DFT (PBEsol) run on CsGeBrI2 [Cm, #8] (remark: without LO-TO splitting) finished: maximum zone-center phonon frequency (no LO-TO splitting) = 160 1/cm
MACE-MPA-0 (machine-learned potential) run on Fe4CoMn2Ni [R3m, #160] (remark: without LO-TO splitting) finished: maximum zone-center phonon frequency (no LO-TO splitting) = 233 1/cm
PET-OMat-S (machine-learned potential) run on GeZrO3 [Amm2], on the lattice of GeSnO3 (remark: without LO-TO splitting) finished: maximum zone-center phonon frequency (no LO-TO splitting) = 626 1/cm
DFT (LDA) run on Sc2InAlN4 [P2/m, #10], -1.5% (001) biaxial strain, out-of-plane dimension fixed (remark: without LO-TO splitting) finished: maximum zone-center phonon frequency (no LO-TO splitting) = 722 1/cm